- NaCuF3 (Pnma), (100) surface, 8.3 Å film: hybrid DFT (HSE06) ionization potential (IP) 8.40 eV
- (110)-oriented SiSn surface (P4322), 8.5 Å film with H-terminated surfaces: MS1 ionization potential (IP) 4.84 eV
- GeTe2, (001) film, ~12 Å thick: BEEF-vdW ionization potential (IP) 5.32 eV
- In4GaPSb4 (Cm), (010) surface, 4.5 Å film: DFT (r2SCAN) ionization potential (IP) 5.11 eV
- (100)-oriented Mg2N2Zn surface (C2/m), 9.3 Å thick film: rev-vdW-DF2 ionization potential (IP) 4.80 eV
- (110)-oriented HC2N3 surface (Cmc21), 7.7 Å thick film: HSE12s ionization potential (IP) 7.60 eV
- (001)-oriented Al2MoO6 surface (P42/mnm), 17.1 Å thick film: r2SCAN-L ionization potential (IP) 5.19 eV
- O5PV, sheet: MGGAC ionization potential (IP) 8.36 eV
- (11-20)-oriented AsGa3InP3 surface (R3m), 7.9 Å thick film: DFT (r2SCAN) ionization potential (IP) 5.46 eV
- (11-20)-oriented AuBa2IO2 surface (R-3m), 4.3 Å thick film: sX-LDA ionization potential (IP) 4.82 eV
- (010)-oriented O6SrW2 surface (C2/m), 13.2 Å thick film: r2SCAN+rVV10 ionization potential (IP) 6.25 eV
- BO3Sb (P-1), sheet, N = 2 layers: rVV10 ionization potential (IP) 5.94 eV
- (11-20)-oriented BaFeIO6 surface (P312), 5.2 Å thick film: hybrid DFT (HSE06) (remark: not the ground state; doubtful: the cell isn't fully relaxed) ionization potential (IP) 6.84 eV
- Ra2SrPo3 (P-3m1), (10-10) surface, 13.1 Å film: DFT (r2SCAN) (remark: doubtful: the cell's symmetry or starting geometry may have kept it from a lower structure) ionization potential (IP) 3.83 eV
- KBrF6 (R-3m), (11-20) surface, 3.8 Å film: DFT (r2SCAN) ionization potential (IP) 8.53 eV
- AgBiOSe (P4/nmm), (101) surface, 7.3 Å film: hybrid DFT (HSE06) ionization potential (IP) 5.26 eV
- CaCuSb (P63/mmc), (11-20) surface, 8.8 Å film: DFT (PBEsol) ionization potential (IP) 3.99 eV
- Bi2I2STe (Pm), sheet, N = 3 layers: TASK (remark: doubtful) ionization potential (IP) 6.46 eV
- AsP (P21/m), sheet, 1-layer slab: r2SCAN+D3(BJ) ionization potential (IP) 5.81 eV
- (001)-oriented As2BaP surface (C2/m), 13.5 Å thick film: DFT (r2SCAN) ionization potential (IP) 3.89 eV
- F2O6P2Zr, sheet: DFT (r2SCAN) ionization potential (IP) 8.30 eV
- YVO3 (Pnma), (100) surface, 8.4 Å film: hybrid DFT (HSE06) ionization potential (IP) 4.81 eV
- (100)-oriented Pb5STe4 surface (C2/m), 12.9 Å thick film: GAM ionization potential (IP) 4.78 eV
- (100)-oriented H4PdRb2 surface (P42/mnm), 14.5 Å thick film: DFT (PBEsol) ionization potential (IP) 4.49 eV